First-principles data

Compound & Space group & Functional & Net magnetic moment [μB/atom] \\
\hline
CeThON2 & P3m1, no. 156 & r2SCAN & 0.00 \\
Cu$_2$CdSnSe$_2$S$_2$ & #5 & r2SCAN & 0.00 \\
Re3B & Cmcm & r2SCAN & 0.00 \\
CaFeF$_5$ & #15 & r2SCAN+U & 0.00 \\
InGaSb$_2$ & #122 & r2SCAN+rVV10 & 0.00 \\
Na$_4$Sr(CN$_2$)$_3$ & #229 & r2SCAN & 0.00 \\
Mo$_8$O$_{15}$N & #2 & r2SCAN & 0.00 \\
Na4MgGa10Ge(N3)4N12 & Cmc21 & r2SCAN & 0.00 \\
Y$_5$Bi$_2$O$_6$F$_9$ & #8 & r2SCAN & 0.00 \\
TaWGe & #46 & r2SCAN & 0.00 \\
Rb$_2$Sn$_4$TeBr$_8$ & #87 & HSEsol & 0.00 \\
Ca$_2$LaY$_5$Te$_8$ & #166 & r2SCAN+rVV10 & 0.00 \\
BiAl3S3 & R3m, no. 160 & r2SCAN+rVV10 & 0.00 \\
Lu2Ge2O7 & Fdd2 & r2SCANh & 0.00 \\
protactinium monocarbide & #109 & r2SCAN & 0.00 \\
Li2MgSi4Se2S2 & P-3m1 & r2SCAN+rVV10 & 0.00 \\